DFT results

Crystal	Space group	Case	Method	Remark	Result
Tl2PtCl5Br	I4mm	neutral H interstitial, 36-atom cell	GAM	-	total spin magnetic moment of the cell 1 μ_B; maximum atom-resolved spin moment 0.469 μ_B
Ca₂RhNiGe₂	P-4m2, No. 115	point defect Ag_{Rh}, substituted fraction x = 1/4	HSE03	-	average DOS within approximately ±0.4 eV of the Fermi level 0.578 states/eV per atom
WMoSeTe3	-	neutral Te vacancy (site 1 of 3) in a sheet, 36-atom cell	HSE06	doubtful	E_vac − E_CBM 4.0 eV
ZrPd₂Cu	Pmmn, No. 59	(100) slab, 4.6-Å-thick slab	r²SCAN	-	average nearest-neighbour interatomic distance 2.620 Å; film thickness t from the outermost nuclear positions 2.934 Å; shortest nearest-neighbor distance 2.582 Å
Cs₂PdS₂	Cmc2₁, No. 36	(100) slab, 5.5-Å-thick slab	PBEsol	-	γ_surf 0.6 J m⁻²
Hf₃ZrV₄C₆N₂	Pm, No. 6	-	PBEsol+DMFT	-	computed E_gap 0.0 eV
CaCuSn	P4/nmm, No. 129	(100) slab, 8.9-Å-thick slab	HSE06	-	computed E_gap 0.0 eV
CsCNSe	Pnma, No. 62	-	PBEsol	-	average volume per atom 27 Å³/atom
Cs₂Rb₂AsI	Cm, No. 8	-	HSE06	-	computed E_gap 0.2 eV
VWAl	P3m1, No. 156	-	PBEsol	-	E_form -0.1 eV atom⁻¹
La8Ge5As	I-4	neutral La vacancy (site 2 of 2), 28-atom cell, from the pure elements	r²SCAN	-	defect formation energy 2.7 eV
RbNa₂Au₃Bi₂	R-3m, No. 166	point defect Ba_{Rb}, substituted fraction x = 1/4	r²SCAN	-	energy of substitution -0.8 eV
In2Al3P2As3	C2	(100) surface, 9.1 Å film	TM	-	E_vac − E_CBM 3.5 eV
MnAl (manganese aluminum)	I4₁/amd, No. 141	(101) slab, 9.9-Å-thick slab	PBEsol	-	net spin moment 1.4 Bohr magnetons per atom
CaAl₂O₄ (calcium monoaluminate)	P2₁/m, No. 11	point defect Sc_{Ca}, substituted fraction x = 1/4	DD-r2SCANH	-	computed largest energy gap near the Fermi level 5.032 eV; computed energy gap between occupied and unoccupied states 3.428 eV; total spin magnetic moment of the cell 1 μ_B; maximum atom-resolved spin moment 0.784 μ_B
Co5Ni3Si4	Pm	Sb substituting for Si (site 4 of 4), 1 in 8	MACE-MPA-0 (machine-learned potential)	-	energy of substitution 2.0 eV